Computed values

Formula, Theory, Remark, Transition level above valence band (+2/+1) [eV], Transition level below conduction band (+2/+1) [eV], Transition level relative to the vacuum level (+2/+1) [eV], Transition level above valence band (+1/0) [eV], Transition level below conduction band (+1/0) [eV], Transition level relative to the vacuum level (+1/0) [eV]
Bi adsorbed on free-standing monolayer 1T-ZrS2, r2SCAN+rVV10, such values missed their lab check, 0.73, 0.80, -6.07, 1.22, 0.32, -5.58